DFT results

optB88-vdW run on Mg2V2O7 in C2/m, on the lattice of Cd2V2O7 finished: theoretical band gap = 2.73 eV
DFT-PBEsol run on Ce2O2S in #164 finished: density = 6.480 g/cm³, mean distance to the nearest neighbour = 2.454 Å, lattice constant a = 3.902 Å, lattice constant c = 6.691 Å, mean distance from the Ce site to its 4 nearest neighbours = 2.337 Å; vs experiment: density 5990 kg/m³, a = 4.008, c = 6.833 Å (La2O3 type)
PET-MAD-S 1.6 (machine-learned potential) run on IrSbSe in #31 finished: lowest optical phonon at the zone centre (negative if imaginary) = 96.20 cm⁻¹
DFT (LDA) run on Ca6HfO8 in #225 (remark: doubtful: it includes the strain energy of another functional's geometry) finished: formation energy = -3.43 eV/atom
DFT-PBEsol run on La2SSeH2 in P-3m1, on the lattice of Y2SSeH2 finished: lowest optical phonon at the zone centre (negative if imaginary) = 127.4 cm⁻¹, mean electronic relative permittivity = 8.892, long-wavelength refractive index (mean over directions) = 2.982, birefringence (extraordinary less ordinary index) = -0.048
DFT-PBEsol run on LiLaO2 in #166 finished: volume = 17.5 Å³/atom
SevenNet-l3i5 (machine-learned potential) run on Ta8Si3C in #164 finished: volume = 16.9 Å³/atom
r2SCAN+D3(BJ) run on KNaCaSn in #216 finished: formation energy = -0.40 eV/atom
rMGGAC run on InAlBP3 in Cm, -1.2% uniaxial strain along [010] (remark: doubtful: the run may have ended in a false, metastable or unconverged electronic or spin state) finished: theoretical smallest direct gap = 1.230 eV
GW (G0W0@PBE) run on CsBeAs in #12 finished: theoretical band gap = 2.46 eV
DFT-PBEsol run on V5Pd in #65, uniaxial strain ε = -1.5% along [001] finished: volume = 13.1 Å³/atom
PET-OMat-S (machine-learned potential) run on Pt2ZrS4Te2 in #156 (remark: doubtful: it includes the strain energy of another functional's geometry) finished: formation energy = -0.60 eV/atom